Computed values

## slab model of the tetragonal HfO2 (112) surface (P42/nmc, free-standing, 5 cation layers), indexed on a 3.6 × 3.6 × 5.2 Å cell, bare, held to its symmetry
r2SCAN+rVV10 results
remark: not checked against measurements
polymorph energy of the bulk from which the slab was cut, measured from the monoclinic (P21/c) bulk: 127.8 meV per cation

## freestanding Hf0.5Zr0.5O2 membrane with (111) faces and 5 cation layers, derived from the polar oIII polymorph (Pca2_1), polar axis c, Hf and Zr in alternate planes, with 1 HF taken up on each face per 45 Å² cell
LDA on r2SCAN+rVV10 geometries results
remark: not checked against measurements
polymorph energy of the bulk from which the slab was cut, measured from the monoclinic (P21/c) bulk: 43.3 meV per cation

## Pbcn ZrO2 (111) slab in vacuum (8 cation layers), indexed on a 5.0 × 5.6 × 5.2 Å cell, bare
one-shot HSE06 on r2SCAN+rVV10 orbitals and geometries results
remark: not checked against measurements
polymorph energy of the bulk from which the slab was cut, measured from the monoclinic (P21/c) bulk: 108.6 meV per cation